Simulation summary

amorphous InGaZnO$_4$ quenched at 270 K/ps, O atom (bonded to 1 In and 2 Ga at 1.88 to 2.17 Å), defect-free, quenched sample 5
functional: HSE06 on r2SCAN geometries
remark: such values missed their lab check; a learned potential made the glass
NQCC C_Q for ¹⁷O: 4.94 MHz